DFT results

crystal  space group  functional  remark  volume [Å³/atom]
monoclinic ordered Ca₂Sn₀.₅Ge₀.₅Te₃  C2/m, #12  DFT (LDA)  -  29.8
rhombohedral Cu₃Na₂FrP₂  R3̄m, #166  DFT-HSE06  -  24.2
monoclinic Zr₃ScSb₂P₂  Cm, #8  DFT-PBEsol  -  20.7
monoclinic Cu₃Ni₈  C2/m, #12  DFT-r2SCAN  -  10.7
Cu2Pd4AuSn  Amm2  DFT-r2SCAN  -  15.1
orthorhombic ordered CdSe₀.₅Te₀.₅  Pmn2₁, #31  DFT-r2SCAN  -  31.9
tetragonal Y₂Ge₃N₄O₃  P4̄2₁m, #113  DFT-r2SCAN  -  13.0
tetragonal InZn₂Au₂  I4/mmm, #139  DFT-PBEsol  -  17.9
Pt4Se5STe2  P1  rVV10  -  22.7
BeZn3Se3S  R3m  DFT-r2SCAN  -  20.5
rhombohedral Al₁₂NiCu  R3̄, #148  DFT-PBEsol  -  15.1
tetragonal Co₃TaTi₂  P4/mmm, #123  EAM (force field)  doubtful: it relaxed to a cell whose proportions differ from the given one's by over 8%  14.1
tetragonal AlNi₄  I4/m, #87  DFT-r2SCAN  -  10.9
tetragonal ordered Mg₀.₂Cd₀.₈O  I4/mmm, #139  DFT-HSE06  -  12.4
PtPd2Al  I4/mcm  EAM (force field)  doubtful  14.9
Ta4W5  I4/mmm  PET-OMAD-S (machine-learned potential)  -  16.5